Simulation summary

Q: What does r2SCAN+rVV10 give for 1,2-ethanedithiol adsorbed on clean copper (111) surface (0.88 nm² supercell)?
A: The supercell dipole moment change due to adsorption, positive when the positive end points to the vacuum is 0.79 e Å, the adsorbate-induced work function shift is -1.62 eV, the ZPE correction to the adsorption energy is 0.02 eV and the ΔS_ads (harmonic, 250 °C, 1 bar) is -171 J/(mol K).

Task: estimate the r2SCAN+rVV10 result for MoOF4 adsorbed on amorphous WO3 with 4.1 OH per nm² (a model of tungsten's native oxide) (1.46 nm² cell) (remark: one patch of a glass that a learned potential made).
Answer: supercell dipole moment change due to adsorption, positive when the positive end points to the vacuum -0.06 e Å, ZPE correction to the adsorption energy 0.05 eV and ΔS_ads (harmonic, 250 °C, 1 bar) -173 J/(mol K)

Task: estimate the r2SCAN+rVV10 result for tetrakis(dimethylamido)molybdenum adsorbed on bare Pt(111) (1.07 nm² cell).
Answer: supercell dipole moment change due to adsorption, positive when the positive end points to the vacuum 1.43 e Å, adsorbate-induced work function shift -2.43 eV, ZPE correction to the adsorption energy 0.15 eV and ΔS_ads (harmonic, 250 °C, 1 bar) -291 J/(mol K)

Q: What does r2SCAN+rVV10 give for imidazole adsorbed on methylated a-SiO₂ (SiOCH model) with 2.8 Si-CH₃ and 1.4 OH per nm² (1.45 nm² supercell) (remark: one patch of a glass that a learned potential made; the slab may have a lower form)?
A: The supercell dipole moment change due to adsorption, positive when the positive end points to the vacuum is -0.03 e Å, the ZPE correction to the adsorption energy is 0.06 eV and the ΔS_ads (harmonic, 250 °C, 1 bar) is -178 J/(mol K).

Q: What does r2SCAN+rVV10 give for dimethylbis(methylcyclopentadienyl)hafnium adsorbed on Si(100)-(2×1):H with one H per dimer atom (1.18 nm² supercell) (remark: crowded by its periodic images)?
A: The supercell dipole moment change due to adsorption, positive when the positive end points to the vacuum is 0.29 e Å, the ZPE correction to the adsorption energy is 0.00 eV and the ΔS_ads (harmonic, 250 °C, 1 bar) is -184 J/(mol K).

Q: What does r2SCAN+rVV10 give for (benzene)(1,3-cyclohexadiene)ruthenium adsorbed on bare Co(0001) (0.84 nm² cell) (remark: crowded by its periodic images; the adsorbed molecule has a nearly broken bond)?
A: The supercell dipole moment change due to adsorption, positive when the positive end points to the vacuum is 0.83 e Å, the adsorbate-induced work function shift is -1.78 eV, the ZPE correction to the adsorption energy is -0.14 eV and the ΔS_ads (harmonic, 250 °C, 1 bar) is -188 J/(mol K).

Q: What does r2SCAN+rVV10 give for 2,2,6,6-tetramethyl-3,5-heptanedione (enol) adsorbed on clean TiN(100) surface (1.78 nm² supercell)?
A: The supercell dipole moment change due to adsorption, positive when the positive end points to the vacuum is -0.19 e Å, the adsorbate-induced work function shift is 0.17 eV, the ZPE correction to the adsorption energy is -0.04 eV and the ΔS_ads (harmonic, 250 °C, 1 bar) is -224 J/(mol K).

Task: estimate the r2SCAN+rVV10 result for SiH3Cl adsorbed on NH₂/NH-terminated amorphous Si₃N₄ (4.3 NH₂/nm², 4.3 NH/nm²) (1.16 nm² supercell) (remark: one patch of a glass that a learned potential made; the slab has a lower form).
Answer: supercell dipole moment change due to adsorption, positive when the positive end points to the vacuum -0.59 e Å, ZPE correction to the adsorption energy 0.10 eV and ΔS_ads (harmonic, 250 °C, 1 bar) -167 J/(mol K)

Task: estimate the r2SCAN+rVV10 result for ethanol adsorbed on a-TiO₂ (4.1 OH/nm²) (1.46 nm² supercell) (remark: one patch of a glass that a learned potential made).
Answer: supercell dipole moment change due to adsorption, positive when the positive end points to the vacuum 0.46 e Å, ZPE correction to the adsorption energy 0.08 eV and ΔS_ads (harmonic, 250 °C, 1 bar) -179 J/(mol K)

Task: estimate the r2SCAN+rVV10 result for H2 adsorbed on clean NiAl(110) surface (0.92 nm² supercell).
Answer: supercell dipole moment change due to adsorption, positive when the positive end points to the vacuum 0.13 e Å, adsorbate-induced work function shift -0.26 eV, ZPE correction to the adsorption energy 0.09 eV and ΔS_ads (harmonic, 250 °C, 1 bar) -105 J/(mol K)

Q: What does r2SCAN+rVV10 give for bis(diethylamino)silane adsorbed on clean tungsten (110) surface (1.13 nm² supercell) (remark: crowded by its periodic images)?
A: The supercell dipole moment change due to adsorption, positive when the positive end points to the vacuum is 0.85 e Å, the adsorbate-induced work function shift is -1.36 eV, the ZPE correction to the adsorption energy is -0.02 eV and the ΔS_ads (harmonic, 250 °C, 1 bar) is -244 J/(mol K).

Q: What does r2SCAN+rVV10 give for tetrakis(dimethylamido)hafnium adsorbed on OH-terminated wurtzite ZnO(0001) with a bridging hydroxyl density of 5.6 nm⁻² (1.08 nm² supercell) (remark: includes a rearrangement of the surface; the polar slab has an unscreened field)?
A: The supercell dipole moment change due to adsorption, positive when the positive end points to the vacuum is -0.62 e Å, the ZPE correction to the adsorption energy is 0.15 eV and the ΔS_ads (harmonic, 250 °C, 1 bar) is -305 J/(mol K).

Q: What does r2SCAN+rVV10 give for H2 adsorbed on a full inhibitor layer of ethanethiol (bound by EtSH → C2H5S* + ½ H2; 6.3 per nm²) on bare Ru(0001) (1.57 nm² cell)?
A: The supercell dipole moment change due to adsorption, positive when the positive end points to the vacuum is 0.00 e Å, the adsorbate-induced work function shift is -0.01 eV, the ZPE correction to the adsorption energy is 0.03 eV and the ΔS_ads (harmonic, 250 °C, 1 bar) is -44 J/(mol K).

Q: What does r2SCAN+rVV10 give for bis(ethylcyclopentadienyl)ruthenium adsorbed on hydroxylated m-ZrO₂(1̄11) surface (4.5 bridging OH/nm²) (1.33 nm² supercell)?
A: The supercell dipole moment change due to adsorption, positive when the positive end points to the vacuum is 0.35 e Å, the ZPE correction to the adsorption energy is 0.03 eV and the ΔS_ads (harmonic, 250 °C, 1 bar) is -188 J/(mol K).

Q: What does r2SCAN+rVV10 give for H2 adsorbed on a full inhibitor layer of bis(dimethylamino)dimethylsilane (bound by SiMe2(NMe2)2 + H* → SiC4H12N* + C2H7N; 1.7 per nm²) on a-HfO₂ (6.7 OH/nm²) (1.19 nm² supercell) (remark: one patch of a glass that a learned potential made)?
A: The supercell dipole moment change due to adsorption, positive when the positive end points to the vacuum is 0.00 e Å, the ZPE correction to the adsorption energy is 0.04 eV and the ΔS_ads (harmonic, 250 °C, 1 bar) is -57 J/(mol K).

Q: What does r2SCAN+rVV10 give for aniline adsorbed on Si0.5Ge0.5(100), with OH on each dimer's Si and H on its Ge, on alternate sides of the row (1.22 nm² supercell) (remark: one random arrangement of the alloy)?
A: The supercell dipole moment change due to adsorption, positive when the positive end points to the vacuum is 0.13 e Å, the ZPE correction to the adsorption energy is 0.06 eV and the ΔS_ads (harmonic, 250 °C, 1 bar) is -180 J/(mol K).